DFT (r2SCAN) run on InZr2N3 (#11) finished: computed E_g = 0.94 eV
r2SCAN+rVV10 run on RbScTe2 (P63/mmc) finished: computed E_g = 1.16 eV
DD-r2SCANH with spin-orbit coupling run on AlZr3Ti5WO20 (#2) finished: computed E_g = 2.28 eV
hybrid DFT (HSE06) run on K2HF (#166) finished: computed E_g = 4.73 eV
r2SCAN+rVV10 run on AgNb3F18 (#2), without spin polarization finished: computed E_g = 1.37 eV
DFT (r2SCAN) run on CaLaRu4Si4 (#123) finished: computed E_g = 0.00 eV
G0W0 with spin-orbit coupling run on Ag2PdCl4 (#130) finished: computed E_g = 2.53 eV
hybrid DFT (HSE06) run on CsSbSe2 (#2) finished: computed E_g = 2.32 eV